DFT results

r2SCAN+rVV10 predicts that Ag2HgSnTeS3 (Cm) has a volume per atom of 26.1 Å³/atom.